Computed values

platinum zinc silicide (Pt₈Zn₂Si) (No. 12); r²SCAN; real permittivity ε′ at 633 nm -6.5; optical dielectric constant (imaginary part, 633 nm) 22